DFT results

Compound; Space group; Method; Formation energy [eV/atom]
Nb5VNi2; P-4m2; SevenNet-0 (machine-learned potential); -0.03